First-principles data

| formula | symmetry | case | method | remark | result |
|---|---|---|---|---|---|
| MgHgSeS | R3m | Zn at an interstitial site (Zn_i) | r²SCAN+rVV10 | with one Hg atom pushed out of its site | V(host + one Zn atom) − V(host) 10.8 Å^3 |
| Zn4B6O13 | I-43m | - | py-sc-fermi, on r²SCAN's energies with HSE06's band edges | or less, for the dopant alone | base-10 logarithm of the conduction-band electron concentration (cm⁻³) at T = 300 K 0.00 |